Formula, Symmetry, Functional, Result
SnP3, R-3m, DFT (PBEsol), intrinsic coherence length ξ0 1341 nm; electron–phonon coupling constant times mean square phonon energy 268 meV²; London penetration depth λL in the clean limit 67 nm; logarithmic average phonon frequency ω_log 17.7 meV
ThGeSe, I4/mmm, DFT (PBEsol), intrinsic coherence length ξ0 5188 nm; electron–phonon coupling constant times mean square phonon energy 59 meV²; London penetration depth λL in the clean limit 58 nm; logarithmic average phonon frequency ω_log 9.9 meV
Y₂NbRu₃, P6₃/mmc, DFT (PBEsol), intrinsic coherence length ξ0 20 nm; electron–phonon coupling constant times mean square phonon energy 190 meV²; spread of SC gap Δ(k) over the FS 100 %; London penetration depth λL in the clean limit 100 nm; logarithmic average phonon frequency ω_log 12.0 meV
PdAl₂, Fm3̄m, DFT (PBEsol), intrinsic coherence length ξ0 4745 nm; electron–phonon coupling constant times mean square phonon energy 223 meV²; London penetration depth λL in the clean limit 28 nm; logarithmic average phonon frequency ω_log 17.7 meV
Ba2Al2GeSi, P-6m2, DFT (PBEsol), intrinsic coherence length ξ0 89 nm; electron–phonon coupling constant times mean square phonon energy 162 meV²; spread of SC gap Δ(k) over the FS 39 %; London penetration depth λL in the clean limit 76 nm; logarithmic average phonon frequency ω_log 10.2 meV
indium monotelluride, Fm3̄m, DFT (PBEsol), intrinsic coherence length ξ0 561 nm; electron–phonon coupling constant times mean square phonon energy 61 meV²; spread of SC gap Δ(k) over the FS 29 %; London penetration depth λL in the clean limit 37 nm; logarithmic average phonon frequency ω_log 8.4 meV
LaPd, Cmcm, DFT (PBEsol), intrinsic coherence length ξ0 3022 nm; electron–phonon coupling constant times mean square phonon energy 38 meV²; London penetration depth λL in the clean limit 49 nm; logarithmic average phonon frequency ω_log 8.2 meV
SrRu₂As₂, I4/mmm, DFT (PBEsol), intrinsic coherence length ξ0 1827 nm; electron–phonon coupling constant times mean square phonon energy 111 meV²; London penetration depth λL in the clean limit 68 nm; logarithmic average phonon frequency ω_log 11.5 meV
La3Mg, Pm-3m, DFT (PBEsol), intrinsic coherence length ξ0 36 nm; electron–phonon coupling constant times mean square phonon energy 72 meV²; spread of SC gap Δ(k) over the FS 20 %; London penetration depth λL in the clean limit 64 nm; logarithmic average phonon frequency ω_log 5.9 meV
TaNb, Cmme, DFT (PBEsol), intrinsic coherence length ξ0 30 nm; electron–phonon coupling constant times mean square phonon energy 274 meV²; spread of SC gap Δ(k) over the FS 23 %; London penetration depth λL in the clean limit 34 nm; logarithmic average phonon frequency ω_log 13.1 meV
CaPb3, Pm-3m, DFT (PBEsol), intrinsic coherence length ξ0 6782 nm; electron–phonon coupling constant times mean square phonon energy 33 meV²; London penetration depth λL in the clean limit 51 nm; logarithmic average phonon frequency ω_log 7.6 meV; depairing critical current density in the clean limit 1 MA/cm²
tetragonal germanium arsenide, -, DFT (PBEsol), intrinsic coherence length ξ0 1603 nm; electron–phonon coupling constant times mean square phonon energy 142 meV²; London penetration depth λL in the clean limit 30 nm; logarithmic average phonon frequency ω_log 15.1 meV
BaPd₂P₂, P4/mmm, DFT (PBEsol), intrinsic coherence length ξ0 7742 nm; electron–phonon coupling constant times mean square phonon energy 157 meV²; London penetration depth λL in the clean limit 54 nm; logarithmic average phonon frequency ω_log 14.3 meV
Hf₂SnN MAX phase, P6₃/mmc, DFT (PBEsol), intrinsic coherence length ξ0 1235 nm; electron–phonon coupling constant times mean square phonon energy 410 meV²; London penetration depth λL in the clean limit 42 nm; logarithmic average phonon frequency ω_log 19.7 meV
CrB-type HfAl, Cmcm, DFT (PBEsol), intrinsic coherence length ξ0 920 nm; electron–phonon coupling constant times mean square phonon energy 139 meV²; London penetration depth λL in the clean limit 51 nm; logarithmic average phonon frequency ω_log 12.8 meV
CeRuRh, Imma, DFT (PBEsol), intrinsic coherence length ξ0 161 nm; electron–phonon coupling constant times mean square phonon energy 91 meV²; spread of SC gap Δ(k) over the FS 72 %; London penetration depth λL in the clean limit 82 nm; logarithmic average phonon frequency ω_log 10.3 meV
Ti₃C₂As, P6₃/mmc, DFT (PBEsol), intrinsic coherence length ξ0 45 nm; electron–phonon coupling constant times mean square phonon energy 1019 meV²; spread of SC gap Δ(k) over the FS 50 %; London penetration depth λL in the clean limit 62 nm; logarithmic average phonon frequency ω_log 28.2 meV
Zr₄PtCu, I422, DFT (PBEsol), intrinsic coherence length ξ0 119 nm; electron–phonon coupling constant times mean square phonon energy 125 meV²; spread of SC gap Δ(k) over the FS 42 %; London penetration depth λL in the clean limit 78 nm; logarithmic average phonon frequency ω_log 12.2 meV
Ac₂Cu₂I, P6̄m2, DFT (PBEsol), intrinsic coherence length ξ0 3154 nm; electron–phonon coupling constant times mean square phonon energy 41 meV²; London penetration depth λL in the clean limit 73 nm; logarithmic average phonon frequency ω_log 7.1 meV
B2 MgTl, Pm-3m, DFT (PBEsol), intrinsic coherence length ξ0 642 nm; electron–phonon coupling constant times mean square phonon energy 70 meV²; spread of SC gap Δ(k) over the FS 32 %; London penetration depth λL in the clean limit 29 nm; logarithmic average phonon frequency ω_log 6.1 meV; depairing critical current density in the clean limit 19 MA/cm²